Computed values

compound  symmetry  functional  hole mass (harmonic mean over directions) [m_e]
ScInN2  R-3m  DFT-LDA  0.410